[DFT (PBEsol)] isolated Ni atom on F–Si(111) with one F bonded to every outermost Si atom (remark: the same calculation in r2SCAN+rVV10 missed its lab check on barriers; it lies within the top layers, so is no ordinary adatom; the saddle lies beneath the surface; an idealized termination): lowest hopping diffusion barrier = 0.146 eV
[LAK on r2SCAN geometries] amorphous Ga-Zn oxide (Ga:Zn = 1:1), O atom (bonded to 2 Ga and 1 Zn; 3.31 Å from the defect) at an O vacancy holding one H (charge +1; as H on metal; the missing O was bonded to 2 Ga and 2 Zn; nearest metals Ga at 1.8 Å, Ga at 2.1 Å, Zn at 2.4 Å, Zn at 2.4 Å and Zn at 3.5 Å) (remark: such values missed their lab check; a learned potential made the glass): ¹⁷O C_Q = 5.03 MHz
[HSE06 hybrid DFT] zinc blende SiGe (F-43m), vanadium substitutional on silicon, an ordered alloy, charge -1, spin 1, about Td symmetry, nucleus: Ge with 3 Si at 2.38 to 2.39 Å and 1 V at 2.47 Å, 2.47 Å from the atom with the most spin, mean of 4 alike (remark: the isotropic part lacks core polarization): ⁷³Ge Fermi contact hyperfine interaction = 24.1 MHz, anisotropic ⁷³Ge hyperfine coupling constant b (A∥ = a + 2b) = 1.30 MHz
[DD-r2SCAN] zinc monoxide, Pt_Zn defect, overall spin moment 2 μB when the defect charge is +2, 1 μB when it is +1 (remark: the spin is unsure): ε(2+/+) − E_v = 1.08 eV, E_c − ε(2+/+) = 2.27 eV
[r2SCAN on HSE06 geometries] tetragonal SrTiO3 (I4/mcm), Hg on Ti's site, charge -1, spin 1/2, about C1 symmetry, nucleus: O with 1 Ti at 1.76 Å, 1 Hg at 2.26 Å and 3 Sr at 2.48 to 2.88 Å, 2.26 Å from the atom with the most spin (remark: this charge is never the stable one; some of the distortion may be the host's own; in a test radical the isotropic part was over 25% off the all-electron value): a_iso(¹⁷O) = 7.86 MHz, anisotropic part b of the ¹⁷O hyperfine interaction (A∥ = a_iso + 2b) = 0.37 MHz
[r2SCAN meta-GGA] amorphous indium gallium zinc oxide with an atomic ratio of In:Ga:Zn = 1:2:1, Zn atom (bonded to 5 O; 3.51 Å from the defect) at interstitial H (charge +1; as a hydroxyl; nearest metals Ga at 2.4 Å, Ga at 2.5 Å, In at 2.6 Å, Ga at 2.7 Å and In at 3.0 Å) (remark: not checked against measurements; a learned potential made the glass; without the cell's charged background, about 0.2 eV higher per unit of positive charge; with the core hole its sign may differ): initial-state zinc 1s core-electron binding energy minus its mean value in the film without defects = -0.10 eV, Zn 1s binding energy shift without final-state effects, relative to the same atom in the absence of the defect = 0.05 eV
[HSE06 hybrid DFT] ZrO2:V,N (P21/c monoclinic) with 3.12% cation-site V and 1.56% anion-site N, stress-free, Zr31VO63N SQS supercell, one configuration: average low-frequency dielectric constant at constant strain = 19.8, minimum principal value of the static relative permittivity tensor at fixed strain = 17.1, intermediate principal static dielectric constant (strain-clamped) = 20.7, highest principal static relative permittivity at constant strain = 21.6
[ωB97M(2) with measured sublimation enthalpies] reaction 1/3 AlH3(N(CH3)3)(g) + 1/4 [CuCl]4(g) → Cu(s) + 1/3 AlCl3(g) + 1/3 N(CH3)3(g) + 1/2 H2(g) (remark: the same calculation in ωB97M-V missed its lab check): ΔH_r at 298 K = -0.76 eV
[r2SCAN+rVV10 on rescaled rev-vdW-DF2 geometries] Al/Ru-terminated RuAl(110) with one Al atom 4.2 Å below the surface replaced by In (remark: the same calculation in rev-vdW-DF2 missed its lab check on pure metals; the slab may have a lower magnetic state): substitution energy E_sub with InH3 gas minus 3/2 H2 as the In reservoir and solid Al as the Al reservoir = 0.04 eV
[HSE06 on r2SCAN+rVV10 geometries] monoclinic (P21/c) ZrO2 with Sc on 12.5% of the cation sites and compensating vacancies on 3.12% of the O sites, clamped to the polar phase's (001) plane at 0% biaxial strain, in its own lowest orientation, one quasi-random Zr28Sc4O62 cell (remark: not checked against measurements): computed band gap E_g (counting any defect levels) = 5.04 eV
[PBE0-D3(BJ)//ωB97X-D3(BJ)] gas-phase dissociative electron attachment e⁻ + ScCp2(SiH3) → ScCp2 + SiH3⁻ (remark: not checked against measurements): thermodynamic threshold (T = 0 K) = 1.10 eV
[BEEF-vdW on rescaled rev-vdW-DF2 geometries] Si/Ti-terminated C54-TiSi2(131) with one Ti atom at 4.6 Å depth replaced by Pd, a < b < c setting (remark: the same calculation in rev-vdW-DF2 missed its lab check on pure metals): Pd_Ti defect formation energy with chemical potentials from solid Pd and solid Ti = 1.27 eV
[HSE06 on r2SCAN+rVV10 geometries] antipolar orthorhombic ZrO2 (space group Pbca) in which aluminum and silicon substitute for 6.25% and 3.12% of the cations, respectively, and 1.56% of the oxygen sites are left empty to compensate, stress-free, Zr29Al2SiO63 SQS supercell, one configuration (remark: not checked against measurements; the polar phase is strongly distorted): energy relative to the polar orthorhombic Pca2_1 phase = 23.6 meV per formula unit
[HSE06 on r2SCAN+rVV10 geometries] a free-standing (001) film of 4 cation layers cut from polar orthorhombic (Pca21) HfO2, polar axis c, 1×2 cell, with 1 × (O²⁻ added on the positive face and O²⁻ taken off on the negative face) per 52 Å² cell (remark: not checked against measurements; it may have no barrier to the lower form; only metastable): surface energy (mean of both faces) = 1.94 J/m², energy above the bulk monoclinic (P21/c) polymorph = 864.6 meV per cation, vacuum level offset ΔE_vac (positive polar face minus negative polar face) = -0.90 eV
[r2SCAN+rVV10] one Ne atom on free-standing monolayer 1H-MoS2 with a vacancy of one Mo and three of its S neighbours (cut from the upper face), at the top-side physisorption well (remark: the defect has reconstructed, with an atom moved to another site): height h relative to the sheet's mid-plane (positive above) = 3.12 Å, lateral offset from the center of the defect = 1.82 Å, Bader charge on Ne = -0.02 e, minimum guest-to-sheet neon–molybdenum distance r_min = 3.80 Å, minimum guest-to-sheet neon–sulfur distance r_min = 3.52 Å, max. atomic displacement (sheet) = 0.01 Å
[ωB97M-V//ωB97X-D3(BJ)] gas-phase dissociation NbF5(NCMe)⁺ (rearranged) → NbF5 + MeCN⁺, NCMe: acetonitrile (remark: not checked against measurements): fragmentation energy at 0 K = 1.06 eV